Simulation summary

We ran LAK on rhombohedral BaMgSe₂ (R-3m) (remark: doubtful: it includes the strain energy of another functional's geometry) and found that its energy of formation is -1.67 eV/atom.